Within PBE+D3(BJ), an atomically thin sheet of sodium lithium niobium bromide NaLiNb2Br12 [Pc] (2 layers thick) (remark: doubtful) is found to have an ionization energy of 6.6 eV.
The V_Si^{0} defect (site 2 of 4) in ordered W0.25Mo0.75Si2 [C2/m] (36 atoms per supercell) was studied in DFT (r2SCAN), where its D(E) averaged from about 0.4 eV below to about 0.4 eV above EF equals 0.304 states/eV per atom.
Within DFT-PBEsol, the (10-10) facet of wurtzite zinc selenide (10.3 Å thick) is found to have an ionization energy of 5.7 eV. Measurements on ZnSe (F-43m) find an ionisation energy of 6.7 eV (sum of band gap and electron affinity).
The (100) facet of calcium palladium arsenide CaPd2As2 [I4/mmm] (8.6 Å thick) was studied in WC, where its electron work function equals 4.2 eV.
The (11-20) surface of MgZnO2 [P3m1] (9.8 Å film) was studied in DFT-PBEsol, where its ionization energy equals 5.8 eV.
Within DFT-PBEsol, B1 La1 Ni1 P1 [P4/nmm] is found to have a unit-cell parameter a of 4.031 Å, a lattice parameter c of 7.875 Å, a calculated density of 6.212 g/cc, an average distance from each atom to its closest neighbor of 2.219 Å and a separation of the closest pair of atoms of 1.937 Å.
Within DFT (LDA), Ge2 Hf1 N8 Si2 Sn1 [P1] (remark: doubtful: it includes the strain energy of another functional's geometry) is found to have an E_form of -0.8 eV atom⁻¹.
Within DFT (r2SCAN), the (100) facet of eta2-AlCu (15.9 Å thick) (remark: doubtful: it includes the strain energy of another functional's geometry) is found to have an E_surf of 1.7 J/m^2.